First-principles data

WC gives a neutral Nb vacancy in Sr2CaNbO6 (P21/c) (40-atom cell) a DOS near E_F (about ±0.4 eV) of 0.245 states/eV per atom. SevenNet-0 (machine-learned potential) gives Al_Mg in MgRh4Zn2In (P4/mmm) (sublattice concentration 1/4) a substitution energy of -1.2 eV.